Simulation summary

Ca5Zn3 (Fmmm, no. 69), point defect Mg_Zn (site 2 of 3), on 1 of 12 sublattice sites by r²SCAN+SOC => density of states N(E) averaged over approximately E_F ± 0.4 eV 0.812 states/eV per atom
AgPd2Sr2 (P4/mbm, no. 127) by MS-PBEl => density of states N(E) averaged over approximately E_F ± 0.4 eV 0.434 states/eV per atom
VSn3S6Se2 (P2/m), Pb substituting for Sn (site 2 of 3), 1 in 6 by r2SCAN => density of states N(E) averaged over approximately E_F ± 0.4 eV 0.321 states/eV per atom, spin polarisation in the vicinity of the Fermi level 46.43 %, total spin moment per cell 1.819 μB, highest spin moment of any atom 1.135 μB
Ge4Nb2TaTi3 (Amm2, no. 38) by r2SCAN => density of states N(E) averaged over approximately E_F ± 0.4 eV 0.398 states/eV per atom, ΔE_mix vs. Amm2 Ti3Ta3Ge4 and Amm2 Ti3Nb3Ge4 7.042 meV atom⁻¹